Crystal; Space group; Case; observed; Functional; Remark; Electron affinity χ [eV]
In₃Al₂GaN₆ (010) surface; Cm; 14.9-Å-thick slab; -; PBE0@PBE; -; 3.9
MgGeBr₆; R3; 2D sheet, 2-layer stack; -; PBE+D3(BJ); -; 5.6
Bi₂O₂BrCl; Imma; 2D sheet, 1 ML; -; PBE+D3(BJ); -; 4.7
R8 Si (112̄0) surface; R3̄; 7.1 Å thick hydrogen-passivated film; -; AM05; -; 3.4
HfNiSi (110) surface; F4̄3m; 4.0-Å-thick slab; -; PBEsol; -; 3.8
FeTeS (100) surface; Pmn2₁; 3.6-Å-thick slab; -; LDA+U; doubtful; 4.8
cotunnite-type PbF₂ (010) surface; -; 5.8-Å-thick slab; -; PBE0@PBE; -; 1.1
GaAlNP (112̄0) surface; P3m1; 3.5-Å-thick slab; -; r2SCAN; -; 3.1
In4GaP2As3; R3m; (11-20) surface, 4.2 Å film; -; PBE+D3; -; 3.6
diamond (C); -; (111)-oriented surface, 22.7 Å thick hydrogen-passivated film; -; r2SCAN+D4; -; 0.4
TiCrBr3Cl3; -; sheet; -; PBEsol; doubtful; 5.0
2H-Si₀.₅Ge₀.₅ (112̄0) surface; -; 5.9 Å thick hydrogen-passivated film; -; r2SCAN; -; 2.8
ordered ZnSe₀.₅Te₀.₅ (112̄0) surface; P3m1; 4.1-Å-thick slab; -; PBEsol; -; 3.1
K4HfCS6; Imm2; (010) surface, 5.7 Å film; -; LDA; -; 2.1
Sc₂Se₂Te; R3m; 2D sheet, 1 ML; -; rev-vdW-DF2; doubtful; 5.1
SrCaPCl; P4/mmm; (110) surface, 12.1 Å film; -; r2SCAN; -; 2.4
YAP (YAlO₃); -; (100)-oriented surface, 8.0-Å-thick slab; -; LDA; -; 3.1
Sb₂Te₃; R3̄m; 2D sheet, 2-layer stack; -; LAK; -; 4.1
altaite (PbTe); -; (110)-oriented surface, 11.4-Å-thick slab; PbTe (cubic, Fm-3m): electron affinity 4.6 eV (298 K); revPBE; -; 4.2
galena (PbS); Fm3̄m; (110)-oriented surface, 12.7-Å-thick slab; PbS (Fm-3m): electron affinity 4.6 eV (300 K); PBE; -; 3.4
SnSSe; P3m1; 2D sheet, 3-layer stack; -; HSEsol; doubtful; 5.5
CdBeSeTe (112̄0) surface; P3m1; 10.4-Å-thick slab; -; PBE+D3(BJ); -; 3.7
β-Si₃N₄ (0001) surface; -; 7.3-Å-thick slab; Si3N4 (amorphous): electron affinity 2 eV; PBE+D3(BJ); -; 3.9
GaInO₃ (101̄1) surface; R3̄; 8.6-Å-thick slab; -; HSE06@PBE; -; 5.0